First-principles data

According to optPBE-vdW, SnAu2SbBi2 [Cm] has an electronic DOS in a window of about ±0.2 eV centered on the Fermi energy of 0.329 states/eV per atom.
At the MS0 level, rhombohedral AuPtRh2Mg4 [#166] (+0.5% biaxial strain parallel to (0001)) shows an electronic DOS in a window of about ±0.2 eV centered on the Fermi energy of 0.148 states/eV per atom.